Simulation summary

Crystal; Space group; Method; Rigidity modulus [GPa]; E [GPa]; Poisson's ratio ν; D_calc [g/cm^3]; Incompressibility K [GPa]; Elastic anisotropy index Aᵁ
AuPd2Y2; P4/mbm; DFT (r2SCAN); 24.1; 66.9; 0.39; 9.26; 99.9; 2.6